Computed values

Compound & Space group & System & Theory & Bader charge of Se at the site nearest the fault plane [e] & Distance from Se on the site closest to the fault plane to its nearest In neighbor [Å] & Se off-site displacement (site nearest the fault plane) [Å] & Bader charge on Se in the bulk-like region far from the fault [e] & Shortest Se–In bond length far from the fault [Å] & off-center displacement of Se far from the fault [Å] \\
\hline
InAs & F-43m & Se on As's site at the intrinsic stacking fault on (111), charge +1 & r²SCAN (VASP) & -0.8 & 2.771 & 0.00 & -0.8 & 2.769 & 0.00 \\